Calculated properties

PtPd5 [C2/m], (010) slab, 16.5 Å slab / r2SCAN / density of states within about 0.2 eV of the Fermi level: 2.092 states/eV per atom
WSTe [F-43m], (001) slab, 5.1 Å slab / PBEsol / density of states within about 0.2 eV of the Fermi level: 0.868 states/eV per atom
Fe3Ni [R-3m], (0001) surface, 4.8 Å film / LDA / density of states within about 0.2 eV of the Fermi level: 1.090 states/eV per atom / spin polarisation near the Fermi level: -61.44 % / largest spin moment on one atom: 2.969 μB
TiTa2NbMo4 [R-3m] / LDA / density of states within about 0.2 eV of the Fermi level: 0.946 states/eV per atom
Ba2La4As3N2 [I4/mmm], (101) slab, 4.8 Å slab / vdW-DF3-opt2 / density of states within about 0.2 eV of the Fermi level: 0.552 states/eV per atom
La2AgSi [P2_1/m] / r2SCAN / density of states within about 0.2 eV of the Fermi level: 0.986 states/eV per atom
Ba2MgAu [R3m], (11-20) slab, 9.5 Å slab / HISS / density of states within about 0.2 eV of the Fermi level: 0.753 states/eV per atom
TaNb3Mo [P-1], (100) surface, 10.3 Å film / PBEsol / density of states within about 0.2 eV of the Fermi level: 1.045 states/eV per atom
Au5Cu4Ge [P4/mmm] / vdW-DF / density of states within about 0.2 eV of the Fermi level: 0.284 states/eV per atom
Sc5Pd4Au [P4/mmm], (101) slab, 12.8 Å slab / vdW-DF2 / density of states within about 0.2 eV of the Fermi level: 0.797 states/eV per atom
ordered WGe0.5Si1.5 [Immm], (010) slab, 7.9 Å slab / r2SCAN / density of states within about 0.2 eV of the Fermi level: 0.451 states/eV per atom
TiCu2 [P6/mmm], (10-10) slab, 7.3 Å slab / PBEsol / density of states within about 0.2 eV of the Fermi level: 1.020 states/eV per atom
Sc6IrSb2 [P-62m], (10-10) slab, 6.6 Å slab / HSE12 / density of states within about 0.2 eV of the Fermi level: 0.623 states/eV per atom
Ba3Pd2Zn4 [C2/m], (110) slab, 8.3 Å slab / r2SCAN / density of states within about 0.2 eV of the Fermi level: 0.606 states/eV per atom
Co4Pt5Zn [P4/mmm], (110) surface, 3.8 Å film / WC / density of states within about 0.2 eV of the Fermi level: 1.326 states/eV per atom / spin polarisation near the Fermi level: -74.19 % / largest spin moment on one atom: 2.108 μB
PtZnIn, (110) film, ca. 11 Å thick, outermost indium exchanged for aluminum / MS0 / density of states within about 0.2 eV of the Fermi level: 0.445 states/eV per atom